Computed values

| compound | symmetry | case | theory | result |
|---|---|---|---|---|
| Zr2CS MAX phase | P63/mmc | Cl substituting for C, 1 in 8 | PBEsol | energy of substitution 2.16 eV |
| In2GeSiO7 | Cm | P substituting for O (site 1 of 5), 1 in 21 | PBEsol | total magnetic moment per cell 1 μ_B; maximum site-projected spin moment 0.293 μ_B |